Calculated properties

Calculations on chalcopyrite MgSnAs₂ (space group I4̄2d, #122) with DFT-PBEsol yield a unit-cell edge length a of 6.087 angstrom and a lattice parameter c of 11.90 angstrom.

Calculations on the (0001) facet of trigonal TaNb₂Ru₉ (space group P3̄m1, #164) (20.0 Å film) with DFT-PBEsol yield an E_vac − E_F of 4.8 eV.

With PW91, we obtain for the (001) facet of C54-TiSi₂ (10.6 Å film) an E_vac − E_F of 3.7 eV. In the lab, TiSi2 (Fddd) shows a work function of 4 eV.

With DFT-HSE06, we obtain for the (10-10) surface of hexagonal-diamond Ge (space group P63/mmc) (6.9 Å film, hydrogen-capped) an ionization potential of 4.9 eV.

With DFT-PBE, we obtain for the (110) facet of cubic ScPdZnAl (space group F4̄3m, #216) (9.0 Å film) a DOS near E_F (about ±0.2 eV) of 0.619 states/eV per atom.

Calculations on tetragonal ordered GaP₀.₅As₀.₅ (space group P4̄m2, #115) with DFT-PBEsol yield a volume per atom of 21 Å^3/atom.

Calculations on neutral Vac_S (next to 3 Ta) in hexagonal MoTaS₄ (space group P6̄m2, #187) (24-atom cell) with r2SCAN+rVV10 yield a DOS near E_F (about ±0.4 eV) of 0.223 states/eV per atom.

Calculations on neutral Vac_Ge (site 2 of 2) in monoclinic GeSi₂N₄ (space group Pm, #6) (42-atom cell, from the pure elements) with DFT-PBEsol yield an E_f of 9.4 eV.

Calculations on neutral Hᵢ in monoclinic Nb₂Cr₂CN (space group P2₁/m, #11) (24-atom cell) with DFT (LDA) yield a DOS near E_F (about ±0.4 eV) of 0.437 states/eV per atom.

Calculations on a two-dimensional crystal of hexagonal InTe (space group P6̄m2, #187) (1 layer) with HSE06+D3(BJ) yield an electron affinity of 3.5 eV.

With DFT-PBEsol, we obtain for the (110) facet of orthorhombic LaVN₂F₂ (space group Imma, #74) (8.0 Å film) an electron affinity of 4.0 eV.

Calculations on the (0001) facet of hcp Ni (space group P6₃/mmc, #194) (14.1 Å film) with DFT-PBE yield a magnetic moment of 0.6 Bohr magnetons per atom.

With DFT (LDA), we obtain for the (110) facet of cubic AgCuNiSn (space group F4̄3m, #216) (6.6 Å film) an E_vac − E_F of 4.9 eV.

With DFT-PBEsol, we obtain for the (010) facet of orthorhombic Fe₂Co₂PtNi (space group Amm2, #38) (5.5 Å film) a mean NN distance of 2.468 angstrom, a film thickness measured between the outermost atomic centers of 3.696 angstrom and a smallest interatomic separation of 2.416 angstrom.

With DFT-PBE, we obtain for P_C (next to 3 Si and 1 Ta) in trigonal TaSiC₂ (space group P3m1, #156) (1 in 18) a substitution energy E_sub of -0.6 eV.

Calculations on the (100) facet of monoclinic ordered Sn₀.₂₅Si₀.₇₅ (space group C2/m, #12) (6.6 Å film, hydrogen-capped) with DFT-PBEsol yield an ionization potential of 4.7 eV.